| Crystal | Space group | Case | Functional | Remark | Result |
|---|---|---|---|---|---|
| Pd2InGa | P4/mmm | - | TPSS | - | density of electronic states g(E) within roughly 0.2 eV on either side of the Fermi level 0.384 states/eV per atom; mean Fermi velocity ⟨vF⟩ 7.630 10⁵ m/s |
| Ag3PSe4 | P-43m | - | AM05 | - | density of electronic states g(E) within roughly 0.2 eV on either side of the Fermi level 0.180 states/eV per atom; GH 9.59 GPa; VRH Young's modulus 27.11 GPa; elastic constant C11 60.01 GPa; elastic constant C12 48.22 GPa; elastic constant C44 13.29 GPa |
| PdZrF6 | R-3 | - | r2SCAN meta-GGA | - | density of electronic states g(E) within roughly 0.2 eV on either side of the Fermi level 0.910 states/eV per atom |
| TaZrMo4 | F-43m | - | EV93 | - | density of electronic states g(E) within roughly 0.2 eV on either side of the Fermi level 0.630 states/eV per atom |
| Fe2CoPb | F-43m | - | BEEF-vdW | - | density of electronic states g(E) within roughly 0.2 eV on either side of the Fermi level 0.888 states/eV per atom; mean Fermi velocity ⟨vF⟩ 2.902 10⁵ m/s; spin polarisation near the Fermi level -49.32 %; GH 38.13 GPa; VRH Young's modulus 103.3 GPa; elastic constant C11 141.5 GPa |
| LaCuNiP2 | I-4m2 | - | HSE06 hybrid DFT | doubtful: it relaxed to a cell whose proportions differ from the given one's by over 8% | density of electronic states g(E) within roughly 0.2 eV on either side of the Fermi level 0.166 states/eV per atom |
| CuSn5 | Cmmm | on the lattice of AgSn5 | BEEF-vdW | doubtful: it relaxed to a cell whose proportions differ from the given one's by over 8% | density of electronic states g(E) within roughly 0.2 eV on either side of the Fermi level 0.515 states/eV per atom |
| TiVCN | P4mm | - | DFT (PBEsol) | - | density of electronic states g(E) within roughly 0.2 eV on either side of the Fermi level 0.534 states/eV per atom; GH 202.9 GPa; VRH Young's modulus 497.7 GPa; elastic constant C11 560.0 GPa; elastic constant C12 206.9 GPa; elastic constant C13 141.2 GPa |
| SrGaB2O6 | R-3 | +1% biaxial strain parallel to (0001) | HSE06 hybrid DFT | - | density of electronic states g(E) within roughly 0.2 eV on either side of the Fermi level 0.589 states/eV per atom; energy relative to the unstrained structure 1.621 meV/atom; mean in-plane stress (negative in compression) 2.105 GPa |
| Ni2B | I4/mcm | - | AM05 | - | density of electronic states g(E) within roughly 0.2 eV on either side of the Fermi level 0.611 states/eV per atom |
| ordered Sc2Si0.5Ge0.5S | I-4m2 | - | r2SCAN+SOC | - | density of electronic states g(E) within roughly 0.2 eV on either side of the Fermi level 0.169 states/eV per atom |
| ScPt2Zn2Ga2 | R-3m | - | HSE06 hybrid DFT | - | density of electronic states g(E) within roughly 0.2 eV on either side of the Fermi level 0.295 states/eV per atom |
| BaPtP | P-6m2 | - | MS0 | - | density of electronic states g(E) within roughly 0.2 eV on either side of the Fermi level 0.550 states/eV per atom; mean Fermi velocity ⟨vF⟩ 5.044 10⁵ m/s |
| BaGa4Al3 | P4/mmm | - | r2SCAN meta-GGA | - | density of electronic states g(E) within roughly 0.2 eV on either side of the Fermi level 0.260 states/eV per atom |
| W2MoB2 | P4/mbm | - | DFT-LDA | - | density of electronic states g(E) within roughly 0.2 eV on either side of the Fermi level 0.429 states/eV per atom |
| beta-Sn | I41/amd | +2.4% biaxial strain in the (100) plane, other dimensions held | DFT (PBEsol) | - | density of electronic states g(E) within roughly 0.2 eV on either side of the Fermi level 0.494 states/eV per atom; mean Fermi velocity ⟨vF⟩ 12.32 10⁵ m/s; unscreened plasma energy averaged over polarisation directions 8.928 eV; ρ0λ averaged over transport directions 8.378 10⁻¹⁶ Ω m²; energy relative to the unstrained structure 9.634 meV/atom; mean in-plane stress (negative in compression) 2.366 GPa |